Computed values

We ran r²SCAN on the vacancy-Sn pair (V_{N}–Sn_{Ga}) in gallium nitride (charge 0, atom: Sn with 3 N at 2.11 to 2.17 Å, part of the defect) (remark: the vacancy's electrons may be shared out unevenly) and found that its Bader charge of Sn (ground state) is 1.23 e.

When an N atom (bonded to 2 C and Hf, and to Al of the surface; one of 2 alike) of intact adsorbed Hf(NMe2)4 on clean NiAl(110) (coverage 1.08 per nm²) is calculated with r²SCAN ΔSCF on r²SCAN+rVV10 geometries (remark: not checked against measurements), the core-level N 1s binding-energy shift (relative to N bonded to 2 C and Hf in gaseous Hf(NMe2)4, after adding the adsorbate-free surface's work function) is 0.03 eV, the initial-state part of the N 1s shift (relative to N bonded to 2 C and Hf in gaseous Hf(NMe2)4, after adding the adsorbate-free surface's work function) is 1.91 eV and the final-state (screening) part of the N 1s shift (relative to N bonded to 2 C and Hf in gaseous Hf(NMe2)4, after adding the adsorbate-free surface's work function) is -1.88 eV.

When Si–H bond cleavage by aqueous HF in Si(OSiH3)(SiH3)2-H (a cluster model of the native oxide on Si) (3 further explicit waters, etchant at 1 mol/L, associative path) is calculated with LC-ωPBE-D3(BJ)/SMD//B3LYP-D4 (remark: this method missed its lab check), the Gibbs energy barrier at 25 °C (largest rise from the reactants or any minimum reached first) is 74.8 kJ/mol and the log10 of the Eyring rate per bond in s⁻¹ (25 °C, 1 mol/L of etchant) is -0.3.

We ran PBE0-D3(BJ) on r²SCAN+rVV10 geometries on the reaction Si-N + H2 → Si-H + H-N of one molecule with one Si-N bond in amorphous SiCN:H dielectric whose H atomic fraction is 39% (represented by Si36N22C28H54) (at one 1.77 Å bond picked for a low product, with the attacked Si bonded to 1 H, 1 N and 2 C, and the leaving N to 1 H and 2 Si at angles of 114° and 121° to the bond) (remark: not checked against measurements; the glass is a bond-switching model) and found that its energy of the molecule beside the bond before it reacts (relative to the free gas and the empty glass) is -0.12 eV.

When an interstitial As atom in bixbyite indium oxide is calculated with DD-RSH-CAM + a hydrogenic model with r²SCAN's band mass (remark: a lower state may be missing; the host's gap may be too wide; this method missed its lab check), the transition level above valence band (+3/+2) is 3.45 eV, the transition level below conduction band (+3/+2) is 0.23 eV, the transition level above valence band (+2/+1) is 3.58 eV, the transition level below conduction band (+2/+1) is 0.10 eV, the transition level above valence band (+1/0) is 3.65 eV and the transition level below conduction band (+1/0) is 0.03 eV.

We ran r²SCAN on an O atom (bonded to 3 In and 1 Zn; 2.65 Å from the defect) at interstitial H (charge +1; as a hydroxyl; nearest metals Zn at 2.3 Å, In at 2.6 Å, In at 2.7 Å, In at 2.9 Å and In at 2.9 Å) in amorphous oxide with a metal composition of In:Ga:Zn = 2:1:1 (remark: such values missed their lab check; a learned potential made the glass) and found that its quadrupole coupling C_Q of ¹⁷O is -1.98 MHz and its field-gradient asymmetry η is 0.31.

We ran HSE06 on r²SCAN geometries on a Ga atom (bonded to 4 O; 3.93 Å from the defect) at an O vacancy (charge 0; the missing O was bonded to 3 Ga; nearest metals Ga at 1.4 Å, Ga at 1.6 Å, Ga at 2.1 Å, Ga at 2.8 Å and Ga at 3.4 Å) in amorphous oxide with a metal composition of In:Ga:Zn = 1:4:1 (remark: such values missed their lab check; a learned potential made the glass) and found that its quadrupole coupling C_Q of ⁷¹Ga is 17.4 MHz.

We ran a collision-limit estimate on r²SCAN-D4//PBE0-D3(BJ) with Lindemann falloff on the gas-phase reaction CH3C(CH2)NC(CH3)NC(CH3)CH3 → CH3C(CH2)NCNC(CH3)CH3 + CH3 (remark: not checked against measurements) and found that its log10 of an upper bound on the rate constant in s⁻¹ (300 °C, in 100 Pa of N2) is -7.1.

We ran HSE06 on N on O's site next to Ti on Hf's site in monoclinic HfO2 in P21/c (in its lowest form at each charge) (remark: the supercell may bias an open shell's anisotropy; not checked against measurements) and found that its transition level above the valence band top at a hydrostatic volume change of -1.5% (+3/+2) is 1.703 eV, its transition level above the valence band top at a hydrostatic volume change of +1.5% (+3/+2) is 1.828 eV, its transition level above the valence band top at -2% biaxial strain in the (001) plane (+3/+2) is 1.681 eV, its transition level above the valence band top at +2% biaxial strain in the (001) plane (+3/+2) is 1.906 eV, its transition level above the valence band top at -1% strain under uniaxial stress along [100] (+3/+2) is 1.739 eV and its transition level above the valence band top at +1% strain under uniaxial stress along [100] (+3/+2) is 1.772 eV.

We ran vdW-DF2 on SiH2I2 adsorbed on bare W(110) (coverage 0.88 per nm², intact) (remark: at best metastable, as a reacted form is lower in r2SCAN+rVV10) and found that its shortest bond from adsorbate Si to surface W is 2.54 Å.

We ran HSE06 on a Si self-interstitial in zinc-blende silicon carbide (in its lowest form at each charge) (remark: not checked against measurements) and found that its isotropic principal value of the elastic dipole (positive if it expands the crystal) (charge +4, Fermi level at the valence band top) is 13.7 eV.

When a neutral Be atom interacting with a neutral La atom in vacuum (lowest electronic state found, spin-unrestricted) is calculated with scalar-relativistic r²SCAN, the expectation value of S² (0.4 Å apart) is 0.76, the expectation value of S² (0.45 Å apart) is 0.83, the expectation value of S² (0.5 Å apart) is 1.29, the expectation value of S² (0.6 Å apart) is 0.78, the expectation value of S² (0.7 Å apart) is 0.76 and the expectation value of S² (0.8 Å apart) is 0.76.

When the aqueous reaction CH3C(O)OOH + GeH2(SiH3)2 → CH3COOH + GeH(OH)(SiH3)2 (undissociated molecules at 1 mol/L in pure water, no explicit solvent) is calculated with ωB97M-V/SMD//B3LYP-D4 (remark: checked against only a few measurements), the Gibbs energy of reaction at 25 °C is -349.4 kJ/mol and the electronic energy of reaction is -357.4 kJ/mol.

When the exchange reaction Ir(acac)(CO)2 (g) + BCl3 (g) → IrCl(CO)2 (g) + BCl2OC(CH3)(CHC(CH3)(O)) (g) (acac: acetylacetonate) is calculated with PW6B95-D3(BJ)//ωB97X-D3(BJ) (remark: not checked against measurements), the reaction enthalpy at 298 K is -10.9 kJ/mol.

When the reaction Ru(tmm)(CO)3 → Ru(tmm)(CO)2* + CO* (Ru(tmm)(CO)3 = tricarbonyl(trimethylenemethane)ruthenium) at a full inhibitor layer of 1-octanethiol (bound by OctSH → C8H17S* + ½ H2; 6.1 per nm²), less one molecule per cell, on clean copper (111) surface (1.48 nm² cell) is calculated with r²SCAN+rVV10 (remark: an unconfirmed saddle; the inhibitors move aside, over an unknown barrier), the reacting Ru-C distance at the transition state is 3.08 Å, the reacting Ru-Cu distance at the transition state is 2.93 Å and the reacting C-Cu distance at the transition state is 1.89 Å.

We ran rev-vdW-DF2 on adsorbed CH2CO on Ir(211) (remark: this method missed its lab check on binding energies) and found that its harmonic free energy of adsorption at 10 Pa (200 °C) is -0.96 eV, its harmonic free energy of adsorption at 10 Pa (300 °C) is -0.71 eV and its harmonic free energy of adsorption at 10 Pa (400 °C) is -0.46 eV.